First-principles data

gaseous PCl2(OEt) (name: dichloro(ethoxy)phosphine) was studied in binary-encounter-Bethe (BEB) theory on Hartree-Fock orbitals with an ωB97M-V threshold (remark: not checked against measurements), where its total electron-impact ionization cross section at the peak equals 15.3 Å² and its electron energy at the ionization cross section maximum equals 76 eV.